With MACE-MPA-0+D3(BJ) (machine-learned potential), we obtain for CO (Pnma, No. 62) (remark: doubtful: it relaxed to a cell whose proportions differ from the given one's by over 8%) an atomic volume of 25.5 Å3/atom.
Calculations on KFr3Br4 (Cmmm, No. 65) (under uniaxial strain of +3% in the [010] direction, other dimensions fixed) with v2-sregTM (remark: doubtful) yield a hole effective mass m_h* harmonically averaged over directions of 1.554 m0.